Simulation summary

When Zr-O bond breaking by HF<sub>2</sub>⁻(aq) in ZrO<sub>2</sub> modeled as a Zr(OH)<sub>3</sub>-OZr(OH)<sub>3</sub> cluster (3 further explicit waters, etchant at 1 mol/L, an alternative to the lowest path found, a path on which the metal first binds the new group) is calculated with PBE0-D3(BJ)/SMD//B3LYP-D4 (remark: this method missed its lab check; the metal has fewer neighbors than in many solids, so may react far more easily than its film; the metal may hold too few waters; ωB97M-V's barriers on metals are below measured ones; forms with a further bridge, which can be much lower, were left out), the Gibbs energy barrier at 25 °C (largest rise from the reactants or any minimum reached first) is 47.8 kJ/mol.